Computed values

| compound | case | method | remark | out-of-plane electric field in the film (negative if it opposes the polarization) [MV/cm] |
|---|---|---|---|---|
| shorted FeCAP made of (001)-oriented Pca21 HfO₂ and (111)-oriented, titanium-terminated TiN electrodes | 8 cation planes thick, rock-salt TiN strained to fit the film, abrupt single-domain model, polarization counted from cubic fluorite, with 1/2 O added and 1/2 H added for each outermost cation at its top interface, polarized away from the top interface | LDA on r²SCAN+rVV10 geometries | not checked against measurements | 0.8 |